* clean (110) surface of tungsten, surface W atom (bonded to 10 W, and to F of the adsorbate; 0.3 Å above the adsorbate-free surface's top heavy atom) beside reacted hexafluorobutadiene (split into 3 × F (on W) and C4F3 (on W)), coverage 0.88 per nm²: RPBE ΔSCF on r2SCAN+rVV10 geometries (remark: its lab check passed, but had no case like this; other products may be lower) binding energy Eb of the tungsten 4f7/2 level with respect to the Fermi energy after calibration to one experimental line 31.79 eV, ΔEB(W 4f7/2) relative to the substrate line 0.40 eV